{"formula": "amorphous In-Ga-Zn-O (In:Ga:Zn = 1:3:2)", "case": "H atom (neighbours Ga at 1.70 Å (which has 4 O), Zn at 1.85 Å (4 O); nearest O at 2.45 and 2.52 Å) at an O vacancy holding one H (charge -1; as H on metal; the missing O was bonded to 3 Ga and 1 Zn; nearest metals Ga at 2.0 Å, Ga at 2.2 Å, Ga at 2.4 Å, Zn at 2.4 Å and Ga at 3.0 Å)", "xc": "HSE06 on r2SCAN geometries", "remark": "such values missed their lab check, which had only other elements; a learned potential made the glass; it may ionize in a larger cell; metals trap two of the electrons, and in HSE06 such forms are almost never as stable as charge +1; includes a lasting rearrangement of the glass", "²H quadrupolar coupling constant (C_Q) [MHz]": 0.041, "EFG asymmetry parameter η": 0.80}
{"formula": "amorphous form of InGaZnO4", "case": "H atom (neighbours In at 1.79 Å (which has 4 O), Zn at 1.99 Å (4 O); nearest O at 2.77 and 2.79 Å) at interstitial H (charge -1; as H on metal; nearest metals In at 1.8 Å, Zn at 2.0 Å, Ga at 2.9 Å, Ga at 3.0 Å and Ga at 3.2 Å)", "xc": "LAK on r2SCAN geometries", "remark": "such values missed their lab check, which had only other elements; a learned potential made the glass; usually not the lowest form at this charge; includes a lasting rearrangement of the glass", "²H quadrupolar coupling constant (C_Q) [MHz]": 0.062, "EFG asymmetry parameter η": 0.10}
{"formula": "a-In-Zn-O (cation ratio In:Zn = 1:3)", "case": "H atom (neighbours Zn at 1.71 Å (which has 4 O), Zn at 1.76 Å (3 O); nearest O at 2.65 and 2.70 Å) at interstitial H (charge -1; as H on metal; nearest metals Zn at 1.7 Å, Zn at 1.8 Å, In at 2.7 Å, Zn at 2.7 Å and Zn at 2.9 Å)", "xc": "LAK on r2SCAN geometries", "remark": "such values missed their lab check, which had only other elements; a learned potential made the glass; usually not the lowest form at this charge", "²H quadrupolar coupling constant (C_Q) [MHz]": 0.041, "EFG asymmetry parameter η": 0.67}
{"formula": "amorphous In-Ga-Zn-O (In:Ga:Zn = 1:3:6)", "case": "H atom (of a hydroxyl; nearest O at 0.974 and 2.01 Å; its O has Zn at 2.04 Å (which has 5 O), Zn at 2.05 Å (4 O), Ga at 2.11 Å (5 O)) at interstitial H (charge -1; as a hydroxyl; nearest metals Zn at 2.5 Å, Zn at 2.6 Å, Zn at 2.7 Å, Ga at 2.8 Å and Ga at 2.8 Å)", "xc": "LAK on r2SCAN geometries", "remark": "such values missed their lab check, which had only other elements; a learned potential made the glass; metals trap two of the electrons, and in HSE06 such forms are almost never as stable as charge +1", "²H quadrupolar coupling constant (C_Q) [MHz]": 0.271, "EFG asymmetry parameter η": 0.02}